Within optB88-vdW//rev-vdW-DF2, the decomposition of surface-bound CH3NCCH2 to surface-bound CH3NCCH and hydrogen adatom on Ru(10-11) (remark: not checked against measurements) is found to have a reaction energy for separately adsorbed reactants and products of -0.14 eV. the decomposition of surface-bound MoH2 to surface-bound MoH and hydrogen adatom on Mo(111) was studied in RPBE//rev-vdW-DF2 (remark: this method puts whole depositions too far uphill), where its reaction energy for separately adsorbed reactants and products equals 0.11 eV.